DFT results

formula & symmetry & case & functional & average volume per atom [A^3/atom] \\
\hline
RhCo$_6$Pt & P-6m2, No. 187 & - & DFT-HSE06 & 13.0 \\
NiCuAl & Imma, No. 74 & external pressure of 3 GPa & DFT-r2SCAN & 12.1 \\
SrCa$_3$SiGe & P1, No. 1 & - & MACE-MPA-0+D3(BJ) (machine-learned potential) & 27.7 \\
Ga3Al3P4N2 & P3m1 & -3.6% biaxial strain in the (11-20) plane & DFT-PBEsol & 16.1 \\